{"formula": "PF2O* → PF2* + O* on Ru(0001)", "xc": "rev-vdW-DF2", "remark": "not checked against measurements", "reaction energy at infinite separation of the adsorbed species [eV]": -0.31}
{"formula": "SiHOH* → SiOH* + H* on Mo(111)", "xc": "r2SCAN+rVV10//rev-vdW-DF2", "remark": "not checked against measurements", "reaction energy at infinite separation of the adsorbed species [eV]": -0.26}
{"formula": "splitting of cyclo[CH(O)CH2CH2CHCHCH2CH2CH] into cycloocta-1,5-diene and atomic oxygen on rhodium (111) (all species adsorbed)", "case": "cod: 1,5-cyclooctadiene", "xc": "RPBE//rev-vdW-DF2", "remark": "not checked against measurements", "reaction energy at infinite separation of the adsorbed species [eV]": -0.54}
{"formula": "amorphous Al2O3 surface with 7.2 F atoms per nm²", "case": "reaction HfCl4 → HfCl3* + Cl*, cell footprint 1.11 nm²", "xc": "ωB97M-V//r2SCAN+rVV10", "remark": "not checked against measurements; one patch of a glass that a learned potential made; the slab has a lower form", "reaction energy to the adsorbed products, relative to the separated reactants [eV]": -1.96}
{"formula": "CH3NH2* dissociation to CH3* + NH2* on Mo3Si(110)-Si", "xc": "optB88-vdW//rev-vdW-DF2", "remark": "not checked against measurements", "reaction energy at infinite separation of the adsorbed species [eV]": -0.46}
{"formula": "bare Ir(111)", "case": "reaction NMe2* + H* → HNMe2 (ligand's removal by adsorbed hydrogen; following HNMe2 → NMe2* + H*), 1.02 nm² cell", "xc": "RPBE//r2SCAN+rVV10", "remark": "not checked against measurements", "E_rxn to fully separated products [eV]": -0.29, "energy of reaction to the adsorbed products (desorption not included) [eV]": -0.75, "ΔE_des of the gaseous product [eV]": 0.46}
{"formula": "hydroxylated MgO(111) with a bridging OH surface density of 13.1 per nm²", "case": "reaction OH* + EtSH → SEt* + H2O (surface group's replacement), cell cross-section 0.91 nm² parallel to the surface", "xc": "HSE06-D3(BJ)//r2SCAN+rVV10", "remark": "not checked against measurements; the product isn't quite the equation's", "E(separated products) − E(separated reactants) [eV]": 0.49}
{"formula": "amorphous TiO2 with 4.1 OH per nm²", "case": "reaction O-[C3H9Si]* + Hf(NMe2)4 → O-Hf(NMe2)3* + [C3H9Si]NMe2 (Hf(NMe2)4 = tetrakis(dimethylamido)hafnium) at a full inhibitor layer of (dimethylamino)trimethylsilane (bound by SiMe3(NMe2) + H* → SiC3H9* + C2H7N; 3.4 per nm²), 1.46 nm² cell", "xc": "rev-vdW-DF2//r2SCAN+rVV10", "remark": "not checked against measurements; one patch of a glass that a learned potential made", "reaction energy to the adsorbed products, relative to the separated reactants [eV]": -0.04, "E(separated products) − E(separated reactants) [eV]": -0.45}